Calculated properties

At the r2SCAN level, MgHfN2 (magnesium hafnium nitride) (space group #156) ((11-20)-plane biaxial strain: -0.5%) shows an atomic volume of 12.3 Å^3/atom.
At the HSE12 level, TiBr2Cl (space group #40) shows a calculated band-gap energy of 0.00 eV.
According to HISS, intermetallic Mn2FePtNi8 (space group #8) ((100)-plane biaxial strain: +0.8%) has a magnetization M of 1.44 μB/atom.
According to r2SCAN+rVV10, LiFeI4 (lithium iron iodide) (space group #10) (ferromagnetic configuration) has an E_form of -0.88 eV per atom.
According to HSE06, FrLiHgSe2 (francium lithium mercury selenide) (space group #119) has an onset energy of strong light absorption (abs. coeff. 10/μm) of 2.864 eV, an optical reflectivity at a wavelength of 589 nm of 19.97 %, a refractive index n (λ = 589 nm) of 2.583, a k (589 nm) of 0.271, a refractive index n (λ = 193 nm) of 2.235 and a k (193 nm) of 1.653.
According to rVV10, intermetallic Pd2MnGa (space group #225) has an E_form of -0.38 eV per atom. As measured, it has a formation enthalpy of -0.565 eV/atom (L21).
According to HSE06, Na3VTe4 (sodium vanadium telluride) (space group #160) (1.5 GPa) has a calculated band-gap energy of 0.77 eV.
According to HSE06, Zn2SiO4-V (space group Imma) (-2.4% biaxial strain in the (100) plane) has a calculated band-gap energy of 4.38 eV. Experiment gives unstrained Zn2SiO4 (willemite, R-3) a band gap of 5.4 eV.
According to r2SCAN, intermetallic FePt3Ni2 (space group #1) (Cm-ordered) has an atomic volume of 13.5 Å^3/atom.
According to r2SCAN, BaCu2P2 (space group P4/nmm) (+3% biaxial strain in the (001) plane) has a N(E) within ~0.2 eV of EF of 0.417 states/eV per atom and an average in-plane stress (σxx + σyy)/2 (tensile > 0) of 4.171 GPa.
According to HSE06, intermetallic Ti4CoAl3 (space group #8) ((001)-plane biaxial strain: -1%) has a N(E) within ~0.2 eV of EF of 0.508 states/eV per atom, an E(ε) − E(0) of 1.573 meV per atom and an average in-plane stress (σxx + σyy)/2 (tensile > 0) of -1.632 GPa.
According to HSE06+D3(BJ), Ge2C3 (space group #74) has a calculated band-gap energy of 0.00 eV.
According to SevenNet-l3i5 (machine-learned potential), TiNbC (titanium niobium carbide) (space group #160) has an E_form of -0.58 eV per atom.
At the PET-MAD-S 1.6 (machine-learned potential) level, intermetallic Cd7Al3 (space group #12) shows an atomic volume of 20.1 Å^3/atom.
According to PBEsol, cubic LaAlO3 (space group Pm-3m) has an E_form of -3.45 eV per atom. When La2Al2O6 (R-3c) is measured, the formation enthalpy is -3588 kJ/mol (298 K).
At the rSCAN level, NiAs-type titanium monotelluride (space group #194) (3 GPa) shows a calculated band-gap energy of 0.00 eV.